Computed values

Compound, Symmetry, Case, Theory, Remark, Result
Y3Au2 intermetallic, P4/mbm, cell and coordinates from the r²SCAN meta-GGA, PBEsol + Boltzmann transport with a constant mean free path, the same calculation in r2SCAN missed its lab check, single-band carrier concentration at 295 K from the absolute value of the mean RH 2.83 ×10²² cm⁻³; Hall mobility μH at 295 K per nanometer of mean free path 1.00 cm²/(V s)
amorphous InGaZnO4 (cooled at 3 K/ps), -, "Ga atom (neighbours O at 1.81, 1.83 and 1.89 Å; H at 1.67 Å; nearest metal Zn at 3.01 Å; 1.67 Å from the defect) at an O vacancy holding two H (charge +2; as one H on metal and a hydroxyl; the missing O was bonded to 2 In and 1 Ga; nearest metals Ga at 1.9 Å, In at 2.0 Å, In at 2.3 Å, Ga at 3.3 Å and Zn at 3.6 Å)", HSE06 ΔSCF on r2SCAN geometries, "not checked against measurements; a learned potential made the glass; without the cell's charged background, about 0.2 eV higher per unit of positive charge", "EB(Ga 2p) − ⟨EB(Ga 2p, defect-free film)⟩ 0.22 eV"
gas-phase ligand exchange WH2Cp2 + Al(CH3)3 → WH2(CH3)Cp + Al(CH3)2Cp, -, -, r2SCAN-D4//ωB97X-D3(BJ), "not checked against measurements; the saddle lies below the separated products; part of the path wasn't followed, so the barrier may be higher", enthalpy of the singlet transition state relative to the separated reactants at 298 K 135.3 kJ mol⁻¹
pair of neutral F and Na atoms in vacuum, -, lowest electronic state identified, scalar-relativistic r2SCAN, -, HOMO level at 0.1 Å separation -2.33 eV; HOMO level at 0.125 Å separation -1.94 eV; HOMO level at 0.15 Å separation -4.16 eV; HOMO level at 0.2 Å separation -9.85 eV; HOMO level at 0.25 Å separation -8.08 eV; HOMO level at 0.3 Å separation -5.34 eV